Formula; Symmetry; System; Method; Average nearest-neighbour interatomic distance [Å]; Thickness t measured between outermost atomic centres [Å]; Unit cell dimension a [Å]; b lattice parameter [Å]
Zr2TiSn2Se10; C2/m; 2D sheet, layer count 1; HSE06+D3; 2.627; 3.602; 3.747; 32.54